Computed values

Formula  Space group  Method  Result
calcium aluminum niobium oxide (Ca₂AlNbO₆)  Fm-3m  r2SCAN  maximum zone-centre phonon frequency ω_max of the modelled cell 907.7 cm⁻¹
SiS2  P42/nmc  LDA  maximum zone-centre phonon frequency ω_max of the modelled cell 641.4 cm⁻¹
sodium lithium hafnium sulfide (NaLi₃HfS₄)  P-43m  AM05  maximum zone-centre phonon frequency ω_max of the modelled cell 427.1 cm⁻¹; Poisson's ratio (Voigt–Reuss–Hill average) 0.313; polycrystalline longitudinal sound velocity 3.543 km s⁻¹; transverse sound velocity v_t of the polycrystalline aggregate 1.848 km s⁻¹; θ_D^el 211.7 K
ordered Li₀.₅Na₀.₅GaS₂  I-4  HSE06  maximum zone-centre phonon frequency ω_max of the modelled cell 364.9 cm⁻¹